Calculated properties

## amorphous InGaZnO4 of low density (4.75 g/cm³), In atom (neighbours O at 2.07, 2.13, 2.13, 2.17 and 2.17 Å; nearest metal Ga at 2.98 Å; 4.66 Å from the defect) at an O vacancy holding one H (charge 0; as H on metal; the missing O was bonded to 2 Ga and 1 Zn; nearest metals Zn at 1.7 Å, Ga at 1.7 Å, Ga at 2.7 Å, Ga at 3.6 Å and In at 3.8 Å)
HSE06 on r2SCAN geometries results
remark: a learned potential made the glass; it may ionize in a larger cell; this form is never the stable one in HSE06
integrated s spin density within the atom's PAW sphere: 0.005 electrons
α minus β p-electron population in the atom's PAW sphere: -0.001 electrons
d-orbital spin population in the atom's PAW sphere: 0.000 electrons

## amorphous In-Ga-Zn-O (In:Ga:Zn = 1:1:2), Zn atom (neighbours O at 1.87, 1.88 and 2.06 Å; nearest metal In at 2.81 Å; 2.02 Å from the defect) at an O vacancy (charge +1; the missing O was bonded to 3 In and 1 Zn; nearest metals In at 2.0 Å, Zn at 2.0 Å, In at 2.4 Å, In at 2.8 Å and Zn at 3.7 Å)
r²SCAN results
remark: a learned potential made the glass; this form is never the stable one in HSE06
integrated s spin density within the atom's PAW sphere: 0.020 electrons
α minus β p-electron population in the atom's PAW sphere: 0.035 electrons
d-orbital spin population in the atom's PAW sphere: 0.016 electrons